First-principles data

r2SCAN ΔSCF on r2SCAN+rVV10 geometries gives an N atom (bonded to 2 C and Hf) of intact adsorbed HfCp(NMe2)3 on hydroxylated monoclinic ZrO₂(-111) surface (4.5 bridging OH/nm²) (coverage 0.75 per nm²) (remark: its lab check passed, but had no case like this; partly dissociated, with a bond stretched by over 18%; at best metastable, as a reacted form is lower; a bond of the surface opens) an EB(N 1s) (adsorbate-free surface E_vac = 0, calibrated to one experimental line) of 401.85 eV.
PBEsol ΔSCF on r2SCAN+rVV10 geometries gives an N atom (bonded to H, and to O and Al of the surface; donating an H bond to O) of intact adsorbed NH on clean α-Al₂O₃(0001) (coverage 0.73 per nm²) (remark: less sure, as electrons probably drifted into a level that the hole pulls down) an EB(N 1s) (adsorbate-free surface E_vac = 0, calibrated to one experimental line) of 403.68 eV.